Computed values

DFT-r2SCAN predicts that ZrTi3N4O2 [Amm2, orthorhombic] has a mean separation ⟨d⟩ between titanium and its 5 closest neighbors of 1.978 angstrom.